First-principles data

formula & symmetry & system & method & remark & defect formation energy [eV] \\
\hline
MoN (molybdenum mononitride) & P6_3/mmc, #194 & neutral interstitial oxygen, supercell of 32 atoms, under nitrogen-rich conditions & LDA & doubtful: it includes the strain energy of another functional's geometry & 2.65 \\